First-principles data

crystal & symmetry & system & method & result \\
\hline
ordered Mg$_{0.9375}$Zn$_{0.0625}$O & P4/mmm & free holes & HSE06 + SOC & Seebeck coefficient at 900 K (doping 1e+18 per cm³) 837 μV/K; Seebeck coefficient at 900 K (doping 1e+19 per cm³) 639 μV/K; Seebeck coefficient at 900 K (doping 1e+20 per cm³) 441 μV/K; Seebeck coefficient at 900 K (doping 1e+21 per cm³) 247 μV/K \\
P6$_{3}$/mmc Zr$_{2}$N$_{2}$S(0001) on top of 6H SiC(0001)B & - & - & r2SCAN+rVV10 with HSE06 band edges & valence offset (film less substrate) -0.72 eV; conduction offset (film less substrate) -2.20 eV \\